Compound; Case; Method; Remark; Isotropic hyperfine parameter a for ²⁷Al [MHz]; ²⁷Al dipolar hyperfine coupling b (A∥ = a_iso + 2b) [MHz]
AlN (aluminum nitride); defect pair of Zn substituting for Al and Si substituting for Al, charge +1, spin 1/2, about C1 symmetry, nucleus: Al with 4 N at 1.86 to 1.92 Å, 1.9 Å from the atom with the most spin; DD-PBE0 on HSE06 geometries; the isotropic part lacks core polarization; -25.5; 1.23